compound & symmetry & method & remark & result \\
\hline
Ga$_{2}$InP$_{3}$ & I-4m2, tetragonal & SevenNet-0 (machine-learned potential) & - & elastic stiffness c44 31.42 GPa; Poisson's ratio from the Hill-averaged bulk and shear moduli 0.318; H$_{V}$ (empirical estimate) 4.310 GPa; longitudinal wave speed c$_{L}$ in a polycrystal 5.006 km/s; v$_{t}$ (polycrystal) 2.586 km/s; Debye temperature (elastic) 305.3 K \\
ordered Cd$_{0.5}$Zn$_{0.5}$O & Cm, monoclinic & r2SCAN & - & computed direct band gap 0.437 eV \\
Mn3Co6Ga2Ge & P-3m1 & PBE & doubtful & magnetization M 1.10 μB/atom \\
GeHf$_{2}$N$_{4}$ & Pm, monoclinic & GLLB-SC & - & electron effective mass 0.43 m_e \\